At the HSE06 level, Pb6Sn6S8Te3Se [Cm] (remark: doubtful: it includes the strain energy of another functional's geometry) shows a formation energy referenced to the P3m1 phases of Pb$_3$Sn$_3$S$_4$Se$_2$ and Pb$_3$Sn$_3$S$_4$Te$_2$ of 2.963 meV/atom.